* Al3Ni2Ru2Ti in Amm2, Co on the Ru site, 12.5% Co-doped: DFT (r2SCAN) lattice parameter a 2.996 Å, cell parameter along the b axis 11.91 Å, c lattice constant 5.736 Å, mean distance between the dopant and its 14 nearest neighbours 2.701 Å, atomic volume change ΔΩ/Ω0 -0.840 %
* In4CuAg in P4/mmm: DFT (r2SCAN) lattice parameter a 4.511 Å, c lattice constant 6.598 Å, D_calc 7.802 g cm⁻³, mean nearest-neighbour distance 2.753 Å, average distance from Ag to its 8 nearest neighbors 2.859 Å
* Ba2Si in Pnma, As on the Si site, on 1 of 8 sublattice sites: DFT (r2SCAN) lattice parameter a 8.428 Å, cell parameter along the b axis 5.380 Å, c lattice constant 10.16 Å, mean distance between the dopant and its 9 nearest neighbours 3.592 Å, atomic volume change ΔΩ/Ω0 -0.654 %
* CaNa2P2O7 in P-1, Sb on the P site (site 2 of 2), on 1 of 8 sublattice sites: hybrid DFT (HSE06) lattice parameter a 5.453 Å, cell parameter along the b axis 7.228 Å, c lattice constant 8.960 Å, mean distance between the dopant and its 4 nearest neighbours 1.867 Å, atomic volume change ΔΩ/Ω0 2.699 %
* Ta4Cr3C7 in R3: DFT (r2SCAN) lattice parameter a 8.186 Å, c lattice constant 7.561 Å
* AlPt3 in P4/mbm, vanadium on the Al site, on 1 of 8 sublattice sites: DFT (PBEsol) lattice parameter a 5.471 Å, c lattice constant 7.765 Å, mean distance between the dopant and its 10 nearest neighbours 2.693 Å, atomic volume change ΔΩ/Ω0 -0.209 %
* cubic TiSrO3, P on the Ti site, on 1 of 8 sublattice sites: DFT (PBEsol) lattice parameter a 3.859 Å, mean distance between the dopant and its 6 nearest neighbours 1.759 Å, atomic volume change ΔΩ/Ω0 -2.425 %
* Al4AuNiSr2 in Pm: DFT (r2SCAN) lattice parameter a 4.166 Å, cell parameter along the b axis 7.310 Å, c lattice constant 6.153 Å, D_calc 5.072 g cm⁻³, mean nearest-neighbour distance 2.643 Å, average distance from Au to its 6 nearest neighbors 2.614 Å
* SnGa17Fr12 in Cm: DFT (r2SCAN) lattice parameter a 9.016 Å, cell parameter along the b axis 17.27 Å, c lattice constant 14.14 Å
* Hg3Cd5Se4Te4 in Pm, As on the Te site (site 1 of 4), on 1 of 8 sublattice sites: DFT (r2SCAN) lattice parameter a 7.366 Å, cell parameter along the b axis 4.410 Å, c lattice constant 15.60 Å, mean distance between the dopant and its 4 nearest neighbours 2.601 Å, atomic volume change ΔΩ/Ω0 -1.601 %
* IrPTe in P21/c, Sb on the P site, on 1 of 8 sublattice sites: DFT (r2SCAN) lattice parameter a 6.360 Å, cell parameter along the b axis 6.117 Å, c lattice constant 6.309 Å, mean distance between the dopant and its 4 nearest neighbours 2.584 Å, atomic volume change ΔΩ/Ω0 2.656 %
* AlInAuCuTe4 in C2: hybrid DFT (HSE06) lattice parameter a 8.800 Å, cell parameter along the b axis 12.50 Å, c lattice constant 6.222 Å, D_calc 6.263 g cm⁻³, mean nearest-neighbour distance 2.649 Å, average distance from Cu to its 4 nearest neighbors 2.596 Å
* HfN in P63/mmc: DFT (r2SCAN) lattice parameter a 3.144 Å, c lattice constant 5.428 Å
* In4BiTe3 in I4/mmm: DFT (r2SCAN) lattice parameter a 6.254 Å, c lattice constant 12.39 Å
* Li4SSe in P4/mmm: DFT (r2SCAN) lattice parameter a 4.115 Å, c lattice constant 5.842 Å
* PdMg2O4 in Cmmm: hybrid DFT (HSE06) lattice parameter a 5.962 Å, cell parameter along the b axis 8.473 Å, c lattice constant 2.991 Å